Calculated properties

α-cristobalite SiO2(101) with 4.9 single silanols per nm², band of the O-H stretch of OH bonded to Al and Si (mixed with the O-H stretch of weakly hydrogen-bonded OH bonded to Si; one mode per cell) at the reacting site after the step O-SiMe3* + Al2Me6 → O-Al2Me5* + SiMe4 (earlier: SiMe3(NMe2) binds at O-H and loses NMe2 as HNMe2), 1.6 nm² cell; DFT-PBEsol (remark: not checked against measurements; the product may have lower forms); per-cell infrared absorption intensity for light polarized normal to the surface 1.6 km/mol